Computed values

B1 CsF, (001) in-plane biaxial strain of +4.5% by rev-vdW-DF2 → computed direct gap E$_g$,dir 5.066 eV
VMoS$_4$ (P$\bar{6}$m2, #187) by PBE+D3(BJ) → mass density 4.514 g cm⁻³, mean nearest-neighbour (NN) spacing 2.372 Å, unit-cell edge length a 3.146 Å, c-axis lattice parameter 11.80 Å, average V-site bond length (6 nearest neighbors) 2.346 Å
MnFeCo$_3$Ni$_3$ (P4mm, #99) by PET-OMat-S (machine-learned potential) → mean atomic volume 11.1 A^3/atom
Mg3CdS4 (P-43m), -4.5% biaxial strain in the (111) plane by GW (G0W0@PBEsol) → computed direct gap E$_g$,dir 3.937 eV
ordered W$_{0.5}$Mo$_{0.5}$Ge$_{0.5}$Si$_{1.5}$ (Amm2, #38), ε_[010] = -0.75%, uniaxial by CHGNet 0.3.0 (machine-learned potential) → mean atomic volume 14.1 A^3/atom
Rb$_3$BrI$_2$ (P4/mmm, #123), lattice fixed to that of Cs$_3$BrI$_2$ by PET-OMAD-S (machine-learned potential) (remark: without LO-TO splitting) → maximum zone-center phonon frequency (no LO-TO splitting) 87 cm^-1
In2PAs (P-4m2) by GW (G0W0@PBE) → computed VBM–CBM gap 0.60 eV
AuAlCl$_4$ (C2/m, #12), 2 GPa by PBE+D3(BJ) → longest Al bond length in the first coordination shell 2.349 Å, relative volume change -9.117 %
rock-salt SnP, ε_[001] = -1.5%, uniaxial by GGA-PBEsol → lowest optical phonon frequency at Γ (imaginary shown as negative) 119.6 cm^-1
In2NP (P3m1), +1.6% biaxial strain in the (10-10) plane by GGA-PBEsol → near-Fermi-level density of states (DOS, window half-width ≈ 0.2 eV) 0.131 states/eV per atom, elastic strain energy 4.405 meV atom⁻¹, mean in-plane stress σ$_∥$ (positive = tensile) 2.261 GPa
TiWAl$_4$ (F222, #22) by GGA-PBE → mass density 5.881 g cm⁻³, mean nearest-neighbour (NN) spacing 2.687 Å, unit-cell edge length a 5.020 Å, cell parameter along the b axis 8.389 Å, c-axis lattice parameter 9.107 Å, average W-site bond length (10 nearest neighbors) 2.782 Å
SnSi9 (R3m) by MACE-MPA-0 (machine-learned potential) → shear modulus (VRH average) 39.54 GPa, Hill Young's modulus E$_H$ 101.7 GPa, c$_{11}$ 137.9 GPa, c$_{12}$ 50.55 GPa, c$_{13}$ 44.71 GPa, c$_{33}$ 159.6 GPa